DFT results

With PBEsol, we obtain for HgAl2SnO6 (R-3, #148) a heat of formation of -2.05 eV atom⁻¹. With r2SCAN, we obtain for a neutral Zn vacancy (site 2 of 3) in CaAg2Zn9 (C2/m) (36-atom cell) a density of states N(E) averaged over approximately EF ± 0.4 eV of 0.271 states/eV per atom. Calculations on C substituting for B in CaNi4B (P6/mmm) (1 in 6) with PBEsol yield a substitution energy E_sub of 0.87 eV. Calculations on BaCaTi2O6 (Pmm2, #25) with LDA+U yield a calculated energy band gap of 2.58 eV.